Calculated properties

With PET-OMat-S (machine-learned potential), we obtain for the (101̄0) PtScMg surface (space group P6̄2m) (18.4 Å slab) a surface energy σ of 1.10 J/m^2.

With HSE06, we obtain for a film with its surfaces parallel to the (110) planes of Al₂Ni₂PtRu (≈8 Å thick, Al → Cu substitution at the outermost Al sites) (remark: doubtful) a workfunction of 4.77 eV.

With MS0, we obtain for the (111) L12 Pd₃Pu surface (4.7 Å slab) a workfunction of 3.94 eV.

With r2SCAN, we obtain for a neutral zinc interstitial in ZnSr₄ (space group I4/mmm) (25 atoms/cell) a density of states N(E) averaged over approximately EF ± 0.4 eV of 1.014 states/eV per atom.

With HISS, we obtain for InV₄C₂Sb (space group P6̄m2) a density of states N(E) averaged over approximately EF ± 0.2 eV of 0.365 states/eV per atom.

Calculations on the (100) WHf₂Si₂ surface (space group P4/mbm) (9.9 Å slab) with PET-OMat-S (machine-learned potential) yield a surface energy σ of 2.46 J/m^2.

Calculations on a substitutional praseodymium impurity at the lanthanum site in orthorhombic perovskite lanthanum gallate (on 1 of 8 sublattice sites) with r2SCAN yield a total magnetic moment per cell of 2 μB and a largest on-site spin moment of 1.844 μB.

With PBEsol+DMFT, we obtain for VTiHf₄N₄ (space group Cm) a maximum dynamically screened moment of a d shell in the paramagnetic state of 0.410 μB, a maximum instantaneous local moment of a d shell of 1.870 μB and a quasiparticle mass renormalization of 1.234.